At the HSE06 hybrid DFT level, the Al self-interstitial in sapphire (Al₂O₃) (charge -2, spin 1/2, about C3 symmetry, nucleus: Al with 3 O at 1.80 Å and 1 Al at 2.25 Å, part of the defect, 2.42 Å from the atom with the most spin) (remark: the state is in doubt; the isotropic part lacks core polarization) shows an aluminum-27 A-tensor principal value closest to zero of 375 MHz, a principal ²⁷Al hyperfine coupling of second-largest magnitude of 375 MHz and a ²⁷Al principal hyperfine constant Aii (largest in magnitude) of 506 MHz. According to CCSD(T)//ωB97X-D3(BJ), the gas-phase DEA reaction SiFCl₃ + e⁻ → SiCl₃ + F⁻ (remark: not checked against measurements) has a thermodynamic threshold energy at 0 K of 3.33 eV. At the transition-state theory on optB88-vdW//r2SCAN+rVV10 level, the reaction O-H* + Ru(EtCp)2 → O-Ru(EtCp)* + EtCpH (Ru(EtCp)2 = bis(ethylcyclopentadienyl)ruthenium) at a full inhibitor layer of aniline (bound by aniline + OH* → C6H6N* + H2O; 4.2 per nm²), less one molecule per cell, on amorphous HfO₂ film surface with an areal OH density of 6.7/nm² (at a gas pressure of 10 Pa, in a 1.19 nm² simulation cell) (remark: not checked against measurements; no saddle was found; one patch of a glass that a learned potential made; the products lie above the transition state; with estimated vibrations) shows a log10 of the reaction probability at 250 °C of -13.1. According to r2SCAN with semicore states, an In atom (bonded to 6 O at 2.10 to 2.25 Å) in low-density amorphous InGaZnO₄ (4.75 g/cm³) (pristine structure from quench run 6) (remark: such values missed their lab check, which had only other elements; a learned potential made the glass) has a ¹¹⁵In quadrupole coupling C_Q (eQV_zz/h) of -163 MHz. According to rev-vdW-DF2//r2SCAN+rVV10, the reaction C3H7Si* → C3H7* + Si* at a full inhibitor layer of trichloro(propyl)silane (bound by Si(nPr)Cl3 → SiC3H7* + 3 Cl*; 1.3 per nm²) on bare W(110) slab (1.48 nm² supercell) (remark: r2SCAN+rVV10 missed its lab check on layers' densities and losses; the products may lie far above their lowest places) has a reaction energy before product desorption of 1.24 eV. According to scalar-relativistic r2SCAN, an isolated C⁰–K⁰ atom pair (lowest electronic state identified) has an energy separation of the two lowest-lying electronic configurations found at an internuclear distance of 0.1 Å of 0.92 eV, an energy separation of the two lowest-lying electronic configurations found at an internuclear distance of 1.6 Å of 0.60 eV and an energy separation of the two lowest-lying electronic configurations found at an internuclear distance of 1.8 Å of 0.48 eV. At the scalar-relativistic ωB97M-V level, an isolated Ne⁰–Co⁰ atom pair (lowest-energy state found, with respect to the isolated atoms) (remark: not checked against measurements) shows an interaction energy at a separation of 1.6 Å of 2.920 eV, an interaction energy at a separation of 1.8 Å of 1.459 eV, an interaction energy at a separation of 2 Å of 0.844 eV, an interaction energy at a separation of 2.2 Å of 0.515 eV, an interaction energy at a separation of 2.4 Å of 0.307 eV and an interaction energy at a separation of 2.6 Å of 0.175 eV. At the r2SCAN meta-GGA level, an O atom (bonded to 1 In, 1 Ga and 1 Zn at 1.83 to 2.03 Å) in amorphous multicomponent oxide with In, Ga and Zn cations in a mole ratio of 1:1:2 (pristine structure from quench run 6) (remark: such values missed their lab check; a learned potential made the glass) shows a nuclear quadrupole coupling constant C_Q of ¹⁷O of 5.19 MHz and an electric field gradient asymmetry parameter of 0.66. According to HSE06 ΔSCF on r2SCAN+rVV10 geometries, an O atom (in C4H10AlO4; bonded to H and O) of the adsorbed product of the step O-AlMe(OiPr)* + O3 → O-AlMe(OCMe2-OOOH)* (earlier: AlMe2(OiPr) monomer binds at O-H and loses Me as CH4) on SiO₂(101) (α-cristobalite, single SiOH: 4.9 nm⁻²) (at a coverage of 0.61/nm²) (remark: not checked against measurements; the product may have lower forms; less sure, as electrons probably drifted into a level that the hole pulls down) has an O 1s binding energy shift relative to O bonded to O in gas-phase O₃ of -2.46 eV. At the rev-vdW-DF2 level, the reaction Ti(N(CH3)2)2(NH)* → Ti(HN(CH3)2)(N(CH3)2)N* on N/Ti-terminated TiN(100) shows a transition-state N–H bond length for the bond being broken of 1.35 Å, a N-H separation at the saddle point for the nascent bond of 1.38 Å, a magnitude of the imaginary vibrational wavenumber at the saddle point, slab kept rigid of 1543 cm^-1, a net charge on the adsorbate at the saddle point (Bader partitioning) of -0.26 e and a ZPE correction to the forward barrier of -0.07 eV. According to PBEsol ΔSCF on r2SCAN+rVV10 geometries, a surface Mo atom (bonded to H, O and 10 Mo; 1.2 Å below the adsorbate-free surface's top heavy atom) beside reacted H2S (split into SH (on Mo) and H (on Mo)) on O(2×1)/Mo(110) with threefold-hollow adsorption at θ_O = 0.5 (at a coverage of 0.89/nm²) (remark: other products may be lower) has a Mo 3d5/2 binding energy (referenced to the Fermi level, calibrated to one measured line) of 228.01 eV and a XPS chemical shift of Mo 3d5/2 from the substrate component of 0.12 eV. At the r2SCAN+rVV10 level, the reaction N2H4(g) + H* → N2H3* + H2(g) (exchange with a surface group; the molecule's H atom bonds to the surface group's H atom, and the rest of the molecule stays on the surface) at a surface Ga atom on otherwise clean GaN(10-10) surface (1.32 nm² surface cell) shows a zero-point vibrational contribution to the activation energy out of the adsorbed precursor state of -0.18 eV, a zero-point energy correction to the transition-state energy relative to the separated reactants of -0.10 eV, a zero-point correction to E_ads before reaction of 0.08 eV and a ZPE correction to the reaction energy, separated reactants → separated products of -0.15 eV.